DFT results

| Formula | Space group | System | Theory | Remark | Result |
|---|---|---|---|---|---|
| amorphous multicomponent oxide with In, Ga and Zn cations in a mole ratio of 1:1:2 | - | In atom (bonded to 6 O; 3.62 Å from the defect) at an O vacancy (charge 0; the missing O was bonded to 1 Ga and 3 Zn; nearest metals Ga at 1.4 Å, Zn at 1.7 Å, Zn at 2.0 Å, Zn at 2.2 Å and In at 2.9 Å) | r2SCAN | not checked against measurements; a learned potential made the glass; with the core hole its sign may differ | initial-state contribution to the In 1s binding energy shift from the average over In atoms in the defect-free film -0.30 eV; initial-state chemical shift of the In 1s XPS binding energy from the same atom's defect-free value 0.01 eV |
| tetragonal (P42/nmc) HfO2 with Ce on 6.25% of the cation sites | - | clamped to the polar phase's (111) plane at +1% biaxial strain, in its own lowest orientation, one quasi-random Hf30Ce2O64 cell | PBEsol | not checked against measurements; the tetragonal cell is distorted, and is tetragonal only on average | direction-averaged optical permittivity 5.29 |
| hydroxylated (-111)-oriented monoclinic HfO2 surface with 2.3 × 10¹⁴ terminal and 2.3 × 10¹⁴ bridging OH per cm² | - | band of the bend of OH bonded to two Hf (the highest in wavenumber of 3 such; one mode per cell) at the reacting site before the step O-HfCl3* + H2O → O-HfCl2(OH)* + HCl (earlier: HfCl4 binds at O-H and loses Cl as HCl), 1.3 nm² cell | r2SCAN+rVV10 | such values missed their lab check in r2SCAN+rVV10 | ω_harm 780 cm⁻¹ |
| clean Ru(0001) | - | reaction Ru(chd)(CO)3 → Ru(chd)(CO)3* (between the inhibitors; Ru(chd)(CO)3 = tricarbonyl(1,3-cyclohexadiene)ruthenium) at a full inhibitor layer of butanal (bound by butanal → C4H7O* + ½ H2; 3.8 per nm²), less one molecule per cell,, 1.57 nm² cell, gas at 10 Pa | transition-state theory on optB88-vdW//r2SCAN+rVV10 | not checked against measurements; from a constrained structure, not a true saddle; the inhibitors move aside, over an unknown barrier; the top may be a constrained point on the way into the layer; with estimated vibrations | log k (base 10, k in s⁻¹) for the surface reaction from the adsorbed state at 250 °C 5.1 |
| HfB2 | P6/mmm | Cu migration by the vacancy mechanism, on Hf's site, paired with a vacancy of Hf, rich limits set by the pure elements or spontaneous vacancies, ignoring other compounds | optB86b-vdW on r2SCAN geometries | the same calculation in r2SCAN missed its lab check; may not be converged with the cell's size; an upper bound; diffusion in real samples may be far faster | Q with thermal equilibrium vacancies (Hf-rich limit) 9.35 eV; Q with thermal equilibrium vacancies (B-rich limit) 6.22 eV |
| single copper adatom on copper (100) with zirconium on a quarter of the top-layer lattice sites | - | - | RPBE | the same calculation in r2SCAN+rVV10 missed its lab check on metal adatoms; the adatom is metastable, as it's lower once it enters or rearranges the surface; the adatom is partly embedded, or the surface buckles under it; the added element's arrangement is assumed | adatom binding energy relative to the free atom (negative = bound) -3.261 eV |
| interstitial carbon in the subsurface region of stepped Mo(321) | - | 1.8 C atoms/nm², most stable site up to 2.15 Å deep | rev-vdW-DF2 | - | smallest of the three carbon vibration frequencies in the rigid-lattice approximation 528 cm⁻¹; C vibrational frequency (second highest of three modes, frozen lattice) 549 cm⁻¹; highest of the three vibrational frequencies of C (host atoms fixed) 782 cm⁻¹ |
| F-terminated α-Al2O3(0001) (15.3 F/nm²) | - | ligand transfer F* + Si(CH3)4 → CH3* + SiF(CH3)3, which hands CH3 to a top Al atom (originally bonded to 3 O and 3 F), 1.37 nm² cell | RPBE//r2SCAN+rVV10 | not checked against measurements; a surface atom is also pulled from its site | reaction energy to the adsorbed products, referenced to the separated reactants, excluding desorption 1.70 eV |
| bond scission in a free SiCl2(SH) molecule to form SiCl2 and SH | - | - | r2SCAN-D4//ωB97X-D3(BJ) | not checked against measurements | ΔE_diss(0 K) 2.27 eV |
| amorphous HfF4 (a-HfF4) | - | reaction Hf* + F* + H2(g) → HfH* + HF(g) at a top Hf atom (originally bonded to 6 F), 1.39 nm² cell | HSE06-D3(BJ)//r2SCAN+rVV10 | not checked against measurements; one site of one small amorphous model | reaction energy ΔE for taking up the ligand 2.14 eV |
| gas-phase reaction YCl3(OMe2) → YCl3 + Me2O | - | - | a collision-limit estimate on ωB97M-V//PBE0-D3(BJ) | not checked against measurements | log10 of the upper-bound first-order rate constant (s⁻¹) in the high-pressure limit at 200 °C 2.1; log10 of the upper-bound first-order rate constant (s⁻¹) in the high-pressure limit at 300 °C 4.8; log10 of the upper-bound first-order rate constant (s⁻¹) in the high-pressure limit at 400 °C 6.7 |
| gas-phase reaction GaH3 + NH3 → GaH2(NH2) + H2 | - | - | ωB97M(2)//PBE0-D3(BJ) | not checked against measurements; the barrier from the reactants' complex may be much higher | ΔH^‡ at 298 K for one step, referenced to isolated reactants 65.1 kJ/mol |
| TiN(111) with a full monolayer of O at the next-layer N lattice sites and 1/3 ML H bonded to O | - | acetic acid adsorbed, 0.93 nm² cell | transition-state theory on rev-vdW-DF2//r2SCAN+rVV10 | not checked against measurements | Arrhenius activation energy Ea,des for desorption of the intact molecule, T = 250 °C 0.82 eV; log10(k_des/s⁻¹) for molecular desorption at 150 °C 7.5; log10(k_des/s⁻¹) for molecular desorption at 250 °C 9.4; log10(k_des/s⁻¹) for molecular desorption at 350 °C 10.6; log10(k_des/s⁻¹) for molecular desorption at 450 °C 11.5 |
| P21/c Hf0.5Zr0.5O2 with 6.25% of the cations replaced by Ge | - | clamped to the polar phase's (001) plane at 0% biaxial strain, in its own lowest orientation, one quasi-random Hf15Zr15Ge2O64 cell | r2SCAN+rVV10 | - | CN_eff(O) 3.3; mean bond length around O 2.117 Å |
| a-SiO2 (4.1 OH/nm²) | - | reaction O-H* + Ru(tmm)(CO)3 → O-Ru(CO)3(tmm·H)* (Ru(tmm)(CO)3 = tricarbonyl(trimethylenemethane)ruthenium) at a full inhibitor layer of pivalic acid (bound by tBuCOOH + OH* → C5H9O2* + H2O; 2.8 per nm²), less one molecule per cell,, 1.45 nm² cell | r2SCAN+rVV10 | not checked against measurements; one patch of a glass that a learned potential made; the slab has a lower form | energy change of reaction from isolated reactants to adsorbed products -0.49 eV |
| gas-phase dissociative electron attachment e⁻ + Ga(allyl)Me → Ga(allyl) + CH3⁻ | - | - | r2SCAN-D4//ωB97X-D3(BJ) | not checked against measurements | thermochemical reaction threshold ΔE(0 K) 1.24 eV |